* monoclinic HfO2, complex formed by a substitutional yttrium impurity at the hafnium site and a substitutional nitrogen impurity at the oxygen site: PBE0 (remark: the host may rearrange around N_O–Y_Hf(+5); N_O–Y_Hf(+5) may not be converged; N_O(+5) may not be converged) binding energy (positive if they attract) (N_O(+5) + Y_Hf(0) → N_O–Y_Hf(+5)) 1.34 eV